Computed values

Q: What does optB88-vdW give for HfZrCu2Ga2 (space group P-6m2) (+0.5% uniaxial strain along [0001])?
A: The mean density of states in a window of roughly ±0.4 eV centred on EF is 0.676 states/eV per atom.

Task: estimate the vdW-DF-C09 result for Pb4Ge7C5 (space group Pm) (pressurized to 10 GPa).
Answer: mean density of states in a window of roughly ±0.4 eV centred on EF 0.265 states/eV per atom

Task: estimate the N12 result for PuCo3 (space group R-3m).
Answer: mean density of states in a window of roughly ±0.4 eV centred on EF 3.037 states/eV per atom, spin polarisation of the electronic states near the Fermi level 0.75 % and largest atomic spin magnetic moment 0.907 μB

Q: What does OFR2 give for ScHf2Fe9 (space group R-3m) (+4.5% biaxial strain in the (0001) plane)?
A: The mean density of states in a window of roughly ±0.4 eV centred on EF is 0.807 states/eV per atom, the spin polarisation of the electronic states near the Fermi level is 0.23 % and the largest atomic spin magnetic moment is 2.280 μB.

Task: estimate the PBEsol result for Ta2MoSi5C8 (space group R3m).
Answer: mean density of states in a window of roughly ±0.4 eV centred on EF 0.338 states/eV per atom

Q: What does r2SCAN give for In7Pb5 (space group Pmm2) (+2.25% biaxial strain in the (001) plane)?
A: The mean density of states in a window of roughly ±0.4 eV centred on EF is 0.471 states/eV per atom and the average of the two in-plane principal stresses (tension taken as positive) is 0.636 GPa.

Q: What does v2-sregTM give for SrRh6Sn3As (space group P-6m2)?
A: The mean density of states in a window of roughly ±0.4 eV centred on EF is 0.450 states/eV per atom.

Task: estimate the r2SCAN result for MnFe3B4 (space group C2/m).
Answer: mean density of states in a window of roughly ±0.4 eV centred on EF 0.422 states/eV per atom, spin polarisation of the electronic states near the Fermi level -34.53 %, largest atomic spin magnetic moment 2.440 μB and E − E(Pmm2 ordering) -1.759 meV atom⁻¹